When CaCrF5 (space group C2/c) is calculated with r2SCAN, the net magnetic moment μ is 0.00 μ_B/atom.
When TiSi (space group Cmmm) (-2.4% uniaxial strain along [001]) is calculated with PBE, the distance from Ti to its farthest first-shell neighbor is 2.833 angstrom and the average Poisson strain is 0.982 %.